* pre-reactive complex for gas-phase ligand exchange between RhCl3 and GeH4 to form RhHCl2 and GeH3Cl, singlet: ωB97X-D3(BJ) r(Ge–Cl) for the bond made in the reaction 3.15 Å, MBO of the Ge–Cl bond that forms in the reaction 0.03